Calculated properties

Crystal & System & Functional & Remark & Intrinsic-atomic-orbital (IAO) charge of C (ground state) [e] \\
\hline
SiO$_{2}$/4H-SiC (polar faces, model 3) & C atom (bonded to 3 Si at 1.88 Å; 0.0 Å from the defect's centre; 0.4 Å into the amorphous SiO2 from the interface at the Si face (0001) of 4H-SiC) at a C dangling bond (backed by three Si, a C adatom on the hollow site) (charge -1; 0.4 Å into the amorphous SiO2 from the interface at the Si face (0001) of 4H-SiC) in a stack & DFT-HSE06 & one small model of the interface & -1.00 \\